First-principles data

Calculations on Pd₃Te₄ [#166] with PBEsol yield a density of states within about 0.2 eV of the Fermi energy of 0.409 states/eV per atom.

Calculations on GeNi(001) surface [#129] (9.6 Å thick layer) with r²SCAN+rVV10 (remark: doubtful) yield a density of states within about 0.2 eV of the Fermi energy of 0.581 states/eV per atom.

With v2-sregTM, we obtain for ordered AgBr₀.₅Cl₁.₅ [#6] a density of states within about 0.2 eV of the Fermi energy of 0.795 states/eV per atom.

With SOGGA, we obtain for Si₂VZr₂(100) surface [#127] (13.3 Å thick layer) a density of states within about 0.2 eV of the Fermi energy of 0.745 states/eV per atom, a near-EF spin polarization of -9.21 % and a max. atomic spin moment ms of 1.662 Bohr magnetons.

Calculations on GeNi₃Si₂Ti₃(10-10) surface [#189] (10.5 Å thick layer) with r2SCAN yield a density of states within about 0.2 eV of the Fermi energy of 0.645 states/eV per atom.

With HSE06, we obtain for HfN₄TiZr₂ [#187] a density of states within about 0.2 eV of the Fermi energy of 0.242 states/eV per atom.

Calculations on LaPd₂Zr [#123] with HSE06 yield a density of states within about 0.2 eV of the Fermi energy of 0.584 states/eV per atom and a Fermi-surface average of vF of 5.466 10⁵ m/s.

With LDA, we obtain for TiV₅(100) surface [#65] (8.6 Å thick layer) a density of states within about 0.2 eV of the Fermi energy of 1.664 states/eV per atom.

With r2SCAN, we obtain for a sheet of TaWMoSe6 [Cm] (1 layer) a density of states within about 0.2 eV of the Fermi energy of 0.439 states/eV per atom.

With PBEsol, we obtain for In₄Rh(001) surface [#123] (6.0 Å thick layer) a density of states within about 0.2 eV of the Fermi energy of 0.944 states/eV per atom.

With r2SCAN, we obtain for FePt₃V₂(010) surface [#65] (17.0 Å thick layer) (remark: not the ground state; doubtful) a density of states within about 0.2 eV of the Fermi energy of 0.760 states/eV per atom, a near-EF spin polarization of 7.27 % and a max. atomic spin moment ms of 3.111 Bohr magnetons.

Calculations on GePtRu₃Si₃(110) surface [#99] (4.2 Å thick layer) with HSE06 (remark: doubtful) yield a density of states within about 0.2 eV of the Fermi energy of 0.365 states/eV per atom.

With r2SCAN, we obtain for the (10-10) surface of Al5Si [P-62m] (8.4 Å film) a density of states within about 0.2 eV of the Fermi energy of 0.417 states/eV per atom.

With r²SCAN+SOC, we obtain for RhRuZr₄(101) surface [#123] (15.6 Å thick layer) a density of states within about 0.2 eV of the Fermi energy of 0.821 states/eV per atom.

Calculations on a film with its surfaces parallel to the (10-10) planes of Ga₂InNi₂ (ca. 11 Å thick, in the ordered crystal's own setting, outermost Ga sites occupied by Pb) with MVS yield a density of states within about 0.2 eV of the Fermi energy of 0.515 states/eV per atom.

With vdW-DF, we obtain for AuCuSr₂(010) surface [#11] (8.9 Å thick layer) a density of states within about 0.2 eV of the Fermi energy of 0.595 states/eV per atom.

With r2SCAN, we obtain for GaPdRhZn(110) surface [#216] (8.5 Å thick layer) (remark: doubtful) a density of states within about 0.2 eV of the Fermi energy of 0.370 states/eV per atom.

Calculations on CaGaRh₂Si [#129] with r²SCAN+SOC yield a density of states within about 0.2 eV of the Fermi energy of 0.332 states/eV per atom.

Calculations on Co₂NiV(0001) surface [#166] (12.0 Å thick layer) with PBEsol (remark: doubtful) yield a density of states within about 0.2 eV of the Fermi energy of 0.875 states/eV per atom, a near-EF spin polarization of -54.34 % and a max. atomic spin moment ms of 1.049 Bohr magnetons.

Calculations on AlTa₂(001) surface [#141] (6.5 Å thick layer) with PBEsol yield a density of states within about 0.2 eV of the Fermi energy of 0.765 states/eV per atom.

Calculations on AuNb₅Pd₄ [#123] with LDA yield a density of states within about 0.2 eV of the Fermi energy of 0.799 states/eV per atom.

Calculations on CHf₃N₂Nb(100) surface [#107] (11.2 Å thick layer) with r²SCAN+SOC yield a density of states within about 0.2 eV of the Fermi energy of 0.425 states/eV per atom.

With PBEsol, we obtain for Ga₂MnRh₃ [#164] a density of states within about 0.2 eV of the Fermi energy of 0.336 states/eV per atom, a near-EF spin polarization of 39.59 %, a Hill-averaged shear modulus GH of 93.10 GPa, a Young's modulus (Voigt–Reuss–Hill average) of 243.5 GPa, a second-order elastic constant C11 of 345.5 GPa and a second-order elastic constant C12 of 150.1 GPa.

With r²SCAN+SOC, we obtain for RuV₇(100) surface [#139] (6.3 Å thick layer) a density of states within about 0.2 eV of the Fermi energy of 1.298 states/eV per atom.